Y2C3N6 in C2/m, #12, +2.4% biaxial strain in (001), no Poisson relaxation; DFT (PBEsol); static k value 12.1
Ba2ZnO2Br2 in C2/m, #12; r2SCAN meta-GGA; static k value 10.7
TiSiC2 in R3m, #160, +2% biaxial strain in (0001), no Poisson relaxation; DFT (PBEsol) (remark: doubtful); static k value 20.8
ordered MgS0.5Se0.5 in I-42d, #122; r2SCAN meta-GGA; static k value 6.5
Sr2RuH6 in Fm-3m, #225; r2SCAN meta-GGA; static k value 9.8
RbTe in Pbam, #55; r2SCAN+D3(BJ) (remark: doubtful); static k value 9.1
LaS2 in Immm, #71; r2SCAN meta-GGA; static k value 14.2
BNbO4 in F-43m, +2% biaxial strain in the (001) plane, other dimensions held; DFT (PBEsol); static k value 6.0
Au2SiS3 in Cmc21, #36; DFT (PBEsol); static k value 7.9
BeZn3Te4 in P-43m, #215, -0.75% equibiaxial strain in (111); DFT (PBEsol); static k value 10.6
CuInSiS4 in I-4, #82, +1% biaxial strain in (001), no Poisson relaxation; DFT (PBEsol); static k value 10.1
HfS2 in Pbca, #61; DFT (PBEsol) (remark: doubtful); static k value 24.7 [measured: HfS2 (CdI2 type, P-3m1): static permittivity = 20.5 (in the basal plane, 298 K, infrared reflectance)]
In3AlP3As in R3m, on the lattice of In3AlP3Sb; DFT (PBEsol) (remark: doubtful); static k value 15.0
Cs4AuCuAs2 in C2/m, at 4 GPa; DFT (PBEsol) (remark: doubtful); static k value 13.3
α-Ge3N4; DFT (PBEsol); static k value 10.0 [measured: Ge3N4 (phase not stated): static permittivity = 6.5 (film)]
CaTeO4 in P2/c, #13, with the lattice vectors of CaWO4; r2SCAN meta-GGA; static k value 10.2